Computed values

## PbAt$_{2}$, nanosheet, 180°-twisted bilayer, At-on-At stacking
TASK results
ionization potential: 6.06 eV